First-principles data

| formula | symmetry | case | experimental value | functional | result |
|---|---|---|---|---|---|
| Al3PO7 | R3m, rhombohedral | - | - | G0W0+BSE | binding energy of the first direct exciton 0.779 eV; 589 nm refractive index with excitonic contributions included 1.618 |
| CaC4O4 (calcium squarate) | I41/amd, tetragonal | - | - | HSE06+BSE | binding energy of the first direct exciton 2.646 eV; EX (lowest bright state) 4.462 eV; 589 nm refractive index with excitonic contributions included 1.814 |
| cubic double perovskite Ba2ScTaO6 | - | - | - | HSE06+BSE | binding energy of the first direct exciton 0.479 eV; 589 nm refractive index with excitonic contributions included 2.268 |
| C7H5NO5 | P-1, triclinic | - | - | HSE06+BSE | binding energy of the first direct exciton 2.834 eV; EX (lowest bright state) 2.557 eV |
| Kr | P63/mmc | - | Kr (solid, Fm-3m): exciton binding energy = 1.5 eV (single crystal, n=1 Frenkel exciton), refractive index = 1.367 (at 589 nm, 67 K) | HSE06+BSE | binding energy of the first direct exciton 2.011 eV; EX (lowest bright state) 6.637 eV; 589 nm refractive index with excitonic contributions included 1.452 |
| GaBrF | P-1, triclinic | - | - | G0W0+BSE | binding energy of the first direct exciton 0.539 eV; EX (lowest bright state) 3.909 eV; 589 nm refractive index with excitonic contributions included 2.081 |
| InSbF6 | R-3 | on the lattice of InAsF6 | - | HSE06+BSE | binding energy of the first direct exciton 1.190 eV; EX (lowest bright state) 3.289 eV; 589 nm refractive index with excitonic contributions included 1.896 |
| SO3 (sulfur trioxide) | P21/c, monoclinic | uniaxial strain ∥ [001]: +2%, transverse dimensions constant | - | HSE06+BSE | binding energy of the first direct exciton 2.276 eV; EX (lowest bright state) 5.794 eV; 589 nm refractive index with excitonic contributions included 1.692 |
| CsRbO8BrCl | R3m | - | - | evGW0+BSE | binding energy of the first direct exciton 3.781 eV; EX (lowest bright state) 6.754 eV; threshold energy for strong absorption (10 per micrometer) 6.652 eV; R(589 nm) 3.566 %; optical constant n at 589 nm 1.466 |
| Ne (neon) | Fm-3m, cubic | at 4 gigapascals | Ne (solid, Fm-3m) at ambient pressure: exciton binding energy = 4080 meV, or 4.08 eV | G0W0+BSE | binding energy of the first direct exciton 3.471 eV; EX (lowest bright state) 17.32 eV; 589 nm refractive index with excitonic contributions included 1.164 |
| CSe2 (carbon diselenide) | P42/mnm, tetragonal | at 1 gigapascals | - | HSE06+BSE | binding energy of the first direct exciton 1.256 eV; EX (lowest bright state) 1.695 eV |
| NaAg2AlF6 | Fm-3m | at 6 GPa | - | HSE06+BSE | binding energy of the first direct exciton 1.936 eV; 589 nm refractive index with excitonic contributions included 1.596 |